Crystal & Space group & Functional & Formation energy [eV per atom] \\
\hline
Ta2Ni & Fmmm & RPA@r2SCAN & -0.08 \\
Mg4Bi2O & I4/mmm & r2SCAN+rVV10 & -0.98 \\